Compound	System	Theory	Remark	Result
HF2⁻-induced Si–C bond scission in Si(OH)3–CH3 (low-k OSG cluster model) in aqueous solution	1 further explicit water, etchant at 1 mol/L, associative path	ωB97M-V/C-PCM//B3LYP-D4	this method missed its lab check; B3LYP-D4 and ωB97M-V disagree, so the saddle may be misplaced; with so few waters the barrier may be far off	effective activation Gibbs energy at 25 °C (maximum rise above the lowest preceding minimum, reactants included) 155.1 kJ mol⁻¹; base-10 logarithm of the per-bond Eyring rate in s⁻¹ at 25 °C and an etchant concentration of 1 mol L⁻¹ -14.4
the aqueous cleavage of the Sn-O bond of Sn(OH)F2-OSn(OH)3 (a cluster model of SnO2) by HCl	3 further explicit waters, etchant at 1 mol/L, its parts already together, a path on which the metal first binds the new group	ωB97M-V/C-PCM//B3LYP-D4	this method missed its lab check; the metal has fewer neighbors than in many solids, so may react far more easily than its film; the metal may hold too few waters; ωB97M-V's barriers on metals are below measured ones; forms with a further bridge, which can be much lower, were left out	effective activation Gibbs energy at 25 °C (maximum rise above the lowest preceding minimum, reactants included) 62.8 kJ mol⁻¹; common logarithm of the transition-state theory (TST) rate per bond per second with 1 molar pre-associated etchant at 25 °C 1.8
the aqueous cleavage of the Ti-N bond of Ti(OH)3-NH2 (a cluster model of the oxidised surface of a nitride of Ti) by HO2⁻ (keeping its O-O bond)	3 further explicit waters, etchant at 1 mol/L, an alternative to the lowest path found, a path on which the metal first binds the new group	PBE0-D3(BJ)/SMD//B3LYP-D4	this method missed its lab check; the metal has fewer neighbors than in many solids, so may react far more easily than its film; the metal may hold too few waters; ωB97M-V's barriers on metals are below measured ones	effective activation Gibbs energy at 25 °C (maximum rise above the lowest preceding minimum, reactants included) 27.8 kJ mol⁻¹
reaction Si(OH)3-SiH2F + F⁻ (Si-Si cleavage, aqueous, Si cluster model)	3 additional explicit water molecules, 1 M etchant, associative mechanism	LC-ωPBE-D3(BJ)/SMD//B3LYP-D4	this method missed its lab check	effective activation Gibbs energy at 25 °C (maximum rise above the lowest preceding minimum, reactants included) 70.4 kJ mol⁻¹; base-10 logarithm of the per-bond Eyring rate in s⁻¹ at 25 °C and an etchant concentration of 1 mol L⁻¹ 0.5